r²SCAN+U gives Mn2InTaO6 (R3) a root mean square atomic displacement (O, ∥ c, 298 K) of 0.087 Å and an rms vibrational amplitude of oxygen in a direction perpendicular to c at 298 K of 0.078 Å.